Compound & Symmetry & Case & Functional & Calculated energy gap [eV] & experiment \\
\hline
cubic double perovskite Sr$_2$AlTaO$_6$ & - & - & r2SCAN+D3(BJ) & 4.2 & - \\
TiIrRhPt & Pmmm, No. 47 & - & PBEsol & 0.0 & - \\
tetragonal AgInSe$_2$ & - & under uniaxial strain of -3% in the [110] direction & r2SCAN+D4 & 0.4 & unstrained AgInSe2 (I-42d): band gap = 1.2 eV \\
purple plague (AuAl$_2$) & - & (001) plane strained biaxially by +2.4%, remaining dimensions unchanged & HSE06 & 0.0 & unstrained AuAl2 (Fm-3m): band gap = 0 eV (a metal, no gap) \\
Hf2VTiN4 & Pmm2 & - & PBEsol & 0.0 & - \\
ceria (CeO2) & Fm-3m & - & HSE06 & 3.5 & band gap = 3.15 eV \\
Sc$_3$PdC & I4/mcm, No. 140 & - & PBEsol & 0.0 & - \\
MgPb$_2$Se$_3$ & P-3m1, No. 164 & - & vdW-DF-C09 & 0.5 & - \\
HfZr$_3$C$_4$ & Pm-3m, No. 221 & constrained to the HfNb$_3$C$_4$ lattice & HSE06 & 0.0 & - \\
Ba3PtO4 & I4/mmm & - & HSE06 & 3.1 & - \\
monoclinic ordered In₀.₂₅Ga₀.₂₅Al₀.₅P & No. 8 & - & GAM & 2.0 & - \\
KVCl6 & F-43m & - & HSE06 & 2.0 & - \\
SrRu$_2$GeAs & I4mm, No. 107 & - & SCAN & 0.0 & - \\
Rb$_4$AuBr$_3$ & Cmmm, No. 65 & - & HSE06 & 4.0 & - \\
CsLaO$_2$ & P6$_3$/mmc, No. 194 & - & HSE06 & 4.3 & - \\
Ni$_4$GeSi & P4/mmm, No. 123 & - & MS0 & 0.0 & - \\